r2SCAN+rVV10 run on vitreous Al₂SiO₅, reaction Al-O + HCl → Al-Cl + H-O of one molecule with one Al-O bond, product of attack at the Al of one AlO6 unit, on a typical 1.91 Å bond whose leaving O was shared by 3 Al at 95° and 164° to it (remark: a learned potential made the glass; other bonds change too; the molecule falls apart with no barrier) finished: r(Al_attacked–O_leaving) = 3.31 Å, distance between the attacked Al and the Cl of the molecule = 2.35 Å, separation of the migrating hydrogen from the molecule-derived chlorine = 2.34 Å, r(leaving O···transferred H) = 0.97 Å